r2SCAN ΔSCF on r2SCAN+rVV10 geometries gives an N atom (in C2CoNO3; bonded to O and Co) of the adsorbed product of the step Co(CO)3(NO) → Co(CO)2(NO)* + CO on β-Si3N4(0001) with 6.0 NH2 and 6.0 NH per nm² (coverage 0.67 per nm²) (remark: its lab check passed, but had no case like this; the product may have lower forms) a N 1s BE shift from the substrate line (initial-state part only) of 5.07 eV. PBEsol ΔSCF on HSE06 geometries predicts that an N atom (bonded to 1 H at 1.01 Å and 2 Si at 1.69 to 1.73 Å; 3.2 Å from the defect's centre; 5.0 Å into the amorphous Si3N4 from the other interface) at an N vacancy (charge 0; spin moment 1 μB; 4.2 Å into the amorphous Si3N4 from the interface) in a stack of Si₃N₄/Si(111) interface (remark: atoms' shifts narrowly missed their lab check; one small model of the interface; atoms move off their sites) has an initial-state contribution to the N 1s core-level shift relative to the mean line position inside defect-free amorphous Si₃N₄ of -0.17 eV and a N 1s binding energy shift arising from final-state effects, relative to the average line inside the amorphous Si₃N₄ in the absence of the defect of 0.18 eV.